{"formula": "α-cristobalite BeF₂", "sg": "P4₁2₁2", "case": "(001) face, 8.3 Å film", "xc": "LDA", "valence band maximum below the vacuum level [eV]": 9.67}
{"formula": "LiAlO2", "sg": "I41/amd", "case": "(110) surface, 8.2 Å film", "xc": "HSE06", "valence band maximum below the vacuum level [eV]": 6.89}
{"formula": "orthorhombic SnGe₂", "sg": "Imma", "case": "(110) face, 4.0 Å film, hydrogen-capped", "xc": "r2SCAN+rVV10", "valence band maximum below the vacuum level [eV]": 5.80}
{"formula": "rhombohedral CrFrSe₂", "sg": "R3m", "case": "(11-20) face, 7.7 Å film", "xc": "revTPSS", "valence band maximum below the vacuum level [eV]": 2.23}
{"formula": "rhombohedral CoCuS₂", "sg": "R-3m", "case": "(11-20) face, 14.9 Å film", "xc": "HISS", "valence band maximum below the vacuum level [eV]": 6.43}
{"formula": "trigonal Au₂CaBaAs₂", "sg": "P-3m1", "case": "(11-20) face, 6.7 Å film", "xc": "HSE06", "valence band maximum below the vacuum level [eV]": 3.95}
{"formula": "NaGeP", "sg": "P63mc", "case": "(11-20) surface, 7.2 Å film", "xc": "r²SCAN", "valence band maximum below the vacuum level [eV]": 3.73}
{"formula": "diamond cubic Si", "sg": "Fd-3m", "case": "(311) surface, 9.8 Å film, hydrogen-capped", "xc": "N12", "valence band maximum below the vacuum level [eV]": 4.78}